Simulation summary

| formula | space group | case | expt. | functional | remark | result |
|---|---|---|---|---|---|---|
| VSSe | #187 | -2% biaxial strain in the (0001) plane | - | DFT-LDA | - | computed band gap 0.0 eV |
| WCrP$_{2}$Cl$_{2}$ | #187 | at 1.5 GPa | - | r2SCAN meta-GGA | - | mean density of states in a window of roughly ±0.2 eV centred on E$_{F}$ 0.793 states/eV per atom |
| TiMo$_{2}$ | #164 | - | - | r2SCAN meta-GGA | - | V/N 16 Å³ per atom |
| BaSrTi$_{2}$O$_{6}$ | #38 | +2.4% biaxial strain in the (001) plane, other dimensions held | - | r2SCAN meta-GGA | without LO-TO splitting | top zone-centre optical mode 650 cm⁻¹ |
| FePd$_{3}$PtNi$_{3}$ | #115 | - | - | EAM (force field) | - | lowest zone-center optical phonon frequency (negative if imaginary) 101.1 cm⁻¹ |
| 4H-C | - | - | C (hexagonal diamond (lonsdaleite, 2H), P63/mmc): density 3.52 g/cm³ (theoretical density from lattice constants) | DFT (PBEsol) | - | unit cell dimension a 2.507 Å; c-axis length 8.271 Å; density 3.543 g/cm^3; average nearest-neighbor distance ⟨d$_{NN}$⟩ 1.537 Å; minimum distance from C to its nearest neighbors 1.537 Å; maximum distance from C to its first-shell neighbors 1.562 Å |
| CuAg$_{2}$Sn | #225 | - | - | SevenNet-l3i5 (machine-learned potential) | - | elastic stiffness constant C$_{11}$ 80.02 GPa; elastic stiffness constant C$_{12}$ 100.1 GPa; elastic stiffness constant C$_{44}$ 23.26 GPa |
| CuPt-ordered Ga$_{0.5}$Al$_{0.5}$As | #160 | at 0.5 GPa | - | r2SCAN meta-GGA | - | unit cell dimension a 4.003 Å; c-axis length 19.61 Å; density 4.514 g/cm^3; average nearest-neighbor distance ⟨d$_{NN}$⟩ 2.450 Å; minimum distance from Ga to its nearest neighbors 2.452 Å; maximum distance from Ga to its first-shell neighbors 2.454 Å |
| ordered Cd$_{0.4}$Zn$_{0.6}$Se | #160 | - | - | DFT (PBEsol) | - | enthalpy of formation -0.6 eV atom⁻¹ |
| ZrS$_{2}$ | - | sheet, on the lattice of TiS2 | - | PET-OMat-S (machine-learned potential) | without LO-TO splitting | top zone-centre optical mode 383 cm⁻¹ |
| In$_{2}$AlSb$_{3}$ | #119 | - | - | DFT (PBE) | - | V/N 35 Å³ per atom |
| GeSi9 | R3m | -2.25% biaxial strain in the (0001) plane | - | DFT (PBE) | - | V/N 20 Å³ per atom |